DFT results

Au₅Sc [F4̄3m, no. 216], in the YAu₅ lattice by SevenNet-0 (machine-learned potential) → lowest zone-center optical phonon frequency (negative if imaginary) -58.06 cm⁻¹
TiTa2Mo6 [P-31m] by EAM (force field) → lowest zone-center optical phonon frequency (negative if imaginary) 87.97 cm⁻¹
SrMgAg2In2 [P-3m1], +4.5% shear strain between [1-100] and [0001] by PET-MAD-S 1.6 (machine-learned potential) → lowest zone-center optical phonon frequency (negative if imaginary) 44.72 cm⁻¹
SnAuAg [I4mm, no. 107] by AM05 → lowest zone-center optical phonon frequency (negative if imaginary) 97.37 cm⁻¹
In₃ScO₆ [P6̄m2, no. 187] by SevenNet-l3i5 (machine-learned potential) → lowest zone-center optical phonon frequency (negative if imaginary) 65.45 cm⁻¹
GaIn₃P₂Sb₂ [Cm, no. 8], external pressure of 2 GPa by MACE-MPA-0 (machine-learned potential) → lowest zone-center optical phonon frequency (negative if imaginary) 39.88 cm⁻¹
MgSrS₂O₈ [P3̄m1, no. 164] by MACE-MPA-0 (machine-learned potential) → lowest zone-center optical phonon frequency (negative if imaginary) -69.82 cm⁻¹
SnCa₂GeAs₄ [I4̄, no. 82] by DFT-PBEsol → lowest zone-center optical phonon frequency (negative if imaginary) 45.07 cm⁻¹
FeSi-type AlPd, +2% (001) biaxial strain, out-of-plane dimension fixed by PET-MAD-S 1.6 (machine-learned potential) → lowest zone-center optical phonon frequency (negative if imaginary) 110.5 cm⁻¹
CaAlF6 [Fm-3m] by DFT (LDA) → lowest zone-center optical phonon frequency (negative if imaginary) 21.46 cm⁻¹
SOBr₂ [P2₁/m, no. 11] by r2SCAN+D3(BJ) → lowest zone-center optical phonon frequency (negative if imaginary) 30.30 cm⁻¹
AuS₂I [C222₁, no. 20] by BEEF-vdW → lowest zone-center optical phonon frequency (negative if imaginary) 20.79 cm⁻¹